formula; method; result
PdAs₂(100) on HfPdSn(100); r2SCAN+rVV10; "shortest distance across 2.56 Å; interface dipole 0.95 eV"
TaB(010) on Bi₁₂GeO₂₀(100); r2SCAN+rVV10; "shortest distance across 1.87 Å; interface dipole 1.60 eV"
Cu₃Au(100) on Ba₂SnO₄(001); r2SCAN+rVV10; "shortest distance across 1.87 Å; interface dipole 3.22 eV"
P63/mmc C(0001) on I41/amd HfSiO4(100); r2SCAN+rVV10; "shortest distance across 2.95 Å; interface dipole -0.20 eV"
WP₂(010) on Zr₃N₄(101); r2SCAN+rVV10; "shortest distance across 2.07 Å; interface dipole 0.93 eV"
NbAu₂(112̄0) on Ca₃Ti₂O₇(100); r2SCAN+rVV10; "shortest distance across 1.91 Å; interface dipole 2.99 eV"
IrGe(011) on Nb₂O₅(100); r2SCAN+rVV10; "shortest distance across 1.88 Å; interface dipole -0.17 eV"
TiGe₂(001) on PdSe₂(001); r2SCAN+rVV10; "shortest distance across 2.48 Å; interface dipole -0.61 eV"
Nb(110) on KMnF₃(110); r2SCAN+rVV10; "shortest distance across 2.18 Å; interface dipole 1.51 eV"
Pnma PtSi(101) on Ia-3 La2O3(110); r2SCAN+rVV10; "shortest distance across 1.63 Å; interface dipole 2.18 eV"
Zr₂InN(0001) on GdScO₃(110); r2SCAN+rVV10; "shortest distance across 2.16 Å; interface dipole 1.59 eV"
RuO₂(100) on KTbS₂(101̄4); r2SCAN+rVV10; "shortest distance across 2.16 Å; interface dipole 1.35 eV"
PrMg₂(100) on AgLaOS(102); r2SCAN+rVV10; "shortest distance across 1.99 Å; interface dipole 0.51 eV"
Cu₃Au(110) on CaSc₂O₄(001); r2SCAN+rVV10; "shortest distance across 1.91 Å; interface dipole 1.16 eV"
CaTi₂O₄(001) on InGaN₂(010) [wurtzite (10-10)]; r2SCAN+rVV10; "shortest distance across 1.80 Å; interface dipole -1.15 eV"
Cmcm ScSi(111) on 4H SiC(11-20); r2SCAN+rVV10; "shortest distance across 1.94 Å; interface dipole -0.99 eV"
Cu(111) on SnSe(010) (Cmcm); r2SCAN+rVV10; "shortest distance across 2.66 Å; interface dipole 0.82 eV"
La₂Sn₂O₇(100) on cubic C(100); r2SCAN+rVV10; shortest distance across 1.22 Å
IrGe(011) on Rh₂O₃(010); r2SCAN+rVV10; "shortest distance across 2.01 Å; interface dipole -1.14 eV"
Co₂Si(001) on LaYO₃(001); r2SCAN+rVV10; shortest distance across 1.74 Å
ZrTe(101̄0) on PbZrO₃(001); r2SCAN+rVV10; "shortest distance across 3.13 Å; interface dipole -0.03 eV"
Lu(101̄1) on BaSe(100); r2SCAN+rVV10; "shortest distance across 2.86 Å; interface dipole 1.21 eV"
Pm-3m FeNi3(110) on R-3 CaMgC2O6(10-11); r2SCAN+rVV10; "shortest distance across 2.03 Å; interface dipole 1.67 eV"
NbRu(110) on TiO₂(101) (I4₁/amd); r2SCAN+rVV10; "shortest distance across 1.94 Å; interface dipole -0.59 eV"
Nb₅Te₄(110) on rhombohedral LaAlO₃(101̄4); r2SCAN+rVV10; "shortest distance across 2.24 Å; interface dipole 0.34 eV"
MgAu(111) on hexagonal BN(0001); r2SCAN+rVV10; "shortest distance across 3.14 Å; interface dipole 0.72 eV"
Ag(111) on Mg₂Sn(111); r2SCAN+rVV10; "shortest distance across 2.72 Å; interface dipole 1.52 eV"
I4/mmm NbPd3(112) on I41/amd SrCu2O2(100); r2SCAN+rVV10; "shortest distance across 1.97 Å; interface dipole 2.39 eV"
ZnSb₂O₆(100) on Y₂Ge₂O₇(001); r2SCAN+rVV10; shortest distance across 1.89 Å
ZrNi₃(101̄0) on AlGaAs₂(100) [zincblende (110)]; r2SCAN+rVV10; "shortest distance across 2.25 Å; interface dipole 0.37 eV"
P4/mmm FePt(100) on P63/mmc BN(0001); r2SCAN+rVV10; "shortest distance across 2.54 Å; interface dipole 1.58 eV"
WSi₂(101) on BaMg₂Sb₂(0001); r2SCAN+rVV10; "shortest distance across 2.79 Å; interface dipole 1.84 eV"